First-principles data

orthorhombic Zr2AgAl (space group Pmmm) was studied in DFT-r2SCAN, where its ωp equals 5.00 eV, its RMS Fermi velocity equals 4.89 ×10⁵ m/s, its product of electrical resistivity ρ and carrier mean free path λ equals 10.4 ×10⁻¹⁶ Ω m², its minimum unscreened plasma frequency equals 3.17 eV, its plasma frequency along the direction where it is highest equals 6.58 eV and its product of resistivity and electron mean free path along the most favourable axis equals 6.17 ×10⁻¹⁶ Ω m². Ba2Sn2S5 (space group C2/m) was studied in r²SCAN+rVV10, where its ωp equals 0.31 eV, its RMS Fermi velocity equals 1.82 ×10⁵ m/s, its minimum unscreened plasma frequency equals 0.16 eV, its plasma frequency along the direction where it is highest equals 0.44 eV and its product of resistivity and electron mean free path along the most favourable axis equals 617 ×10⁻¹⁶ Ω m². SrMgIr2Ga2 (space group P-3m1) was studied in DFT-r2SCAN, where its ωp equals 4.12 eV, its RMS Fermi velocity equals 6.14 ×10⁵ m/s, its product of electrical resistivity ρ and carrier mean free path λ equals 18.5 ×10⁻¹⁶ Ω m², its minimum unscreened plasma frequency equals 1.90 eV, its plasma frequency along the direction where it is highest equals 4.87 eV and its product of resistivity and electron mean free path along the most favourable axis equals 13.7 ×10⁻¹⁶ Ω m². Within DFT-r2SCAN, monoclinic Ti6CoPd5 (space group C2/m) is found to have an ωp of 2.21 eV, an RMS Fermi velocity of 1.76 ×10⁵ m/s, a product of electrical resistivity ρ and carrier mean free path λ of 19.7 ×10⁻¹⁶ Ω m², a minimum unscreened plasma frequency of 1.57 eV, a plasma frequency along the direction where it is highest of 2.72 eV and a product of resistivity and electron mean free path along the most favourable axis of 13.7 ×10⁻¹⁶ Ω m². Within DFT-r2SCAN, tetragonal Pd4AuIn3 (space group P4/mmm) is found to have an ωp of 6.61 eV, an RMS Fermi velocity of 9.11 ×10⁵ m/s, a product of electrical resistivity ρ and carrier mean free path λ of 10.5 ×10⁻¹⁶ Ω m², a minimum unscreened plasma frequency of 6.40 eV, a plasma frequency along the direction where it is highest of 6.71 eV and a product of resistivity and electron mean free path along the most favourable axis of 10.0 ×10⁻¹⁶ Ω m². cubic TaVW2 (space group Fm-3m) was studied in DFT-r2SCAN, where its ωp equals 7.62 eV, its RMS Fermi velocity equals 6.42 ×10⁵ m/s and its product of electrical resistivity ρ and carrier mean free path λ equals 6.30 ×10⁻¹⁶ Ω m². hexagonal YMgZn4 (space group P6/mmm) was studied in DFT-r2SCAN, where its ωp equals 5.82 eV, its RMS Fermi velocity equals 6.97 ×10⁵ m/s, its product of electrical resistivity ρ and carrier mean free path λ equals 10.7 ×10⁻¹⁶ Ω m², its minimum unscreened plasma frequency equals 5.54 eV, its plasma frequency along the direction where it is highest equals 5.96 eV and its product of resistivity and electron mean free path along the most favourable axis equals 10.2 ×10⁻¹⁶ Ω m². Y2Pd3 (space group Cmce) was studied in DFT-r2SCAN, where its ωp equals 3.08 eV, its RMS Fermi velocity equals 3.92 ×10⁵ m/s, its product of electrical resistivity ρ and carrier mean free path λ equals 22.3 ×10⁻¹⁶ Ω m², its minimum unscreened plasma frequency equals 2.90 eV, its plasma frequency along the direction where it is highest equals 3.26 eV and its product of resistivity and electron mean free path along the most favourable axis equals 20.8 ×10⁻¹⁶ Ω m².